Calculations on N on O's site near the interface of amorphous Al2O3 on amorphous InGa3Zn2O8 (0.7 Å into the amorphous Al2O3 from interface 1, at a site bonded to 3 Al) with HSE06 hybrid DFT (remark: one site in one model; a metastable level; a lower electronic state wasn't relaxed; includes a wider rearrangement of the stack; not converged with the cell's size; an unsure charge correction; its depth differs with its charge; this method missed its lab check) yield a Fermi level above the amorphous InGa3Zn2O8 VBM at which charge states +4 and +3 have equal formation energy of 2.60 eV, a thermodynamic transition level (+4/+3), energy below the conduction band minimum of amorphous InGa3Zn2O8 of 0.26 eV, a Fermi level above the amorphous Al2O3 VBM at which charge states +4 and +3 have equal formation energy of 2.33 eV and a thermodynamic transition level (+4/+3), energy below the conduction band minimum of amorphous Al2O3 of 3.11 eV.
Calculations on interstitial oxygen near the interface between amorphous HfO2 and the underlying amorphous InGa3Zn2O8 (0.7 Å into the amorphous HfO2 from interface 1, bonded to 1 O at charge +2, bonded to 2 Hf + 2 Zn at charge -2) with r2SCAN meta-GGA (remark: one site in one model; a metastable level in HSE06; the glass itself may hold the carrier; includes a wider rearrangement of the stack; the same calculation in HSE06 missed its lab check) yield a Fermi level above the amorphous InGa3Zn2O8 VBM at which charge states -1 and -2 have equal formation energy of 0.78 eV.